crystal	space group	method	states at the Fermi level [per eV per atom]
Sc4IrZn3	P4/mmm	r2SCAN meta-GGA	0.65